Pb3HgTe4 [C2/m] was studied in PET-OMAD-S (machine-learned potential), where its bulk modulus B equals 43 GPa. Within MACE-MPA-0+D3(BJ) (machine-learned potential), NaCd2InSe3S [Cm] is found to have a formation energy per atom of -0.72 eV atom⁻¹. Within HSE06+BSE, La2Br4ICl [Amm2] (at 1 GPa) (remark: doubtful) is found to have an Eb^exc of the direct-exciton ground state of 0.734 eV and a refractive index at 589 nm including excitonic effects of 2.214. Within PET-OMat-S (machine-learned potential), Na2LiNbS4 [P-42m] (remark: without LO-TO splitting) is found to have a top zone-centre optical mode of 454 cm-1.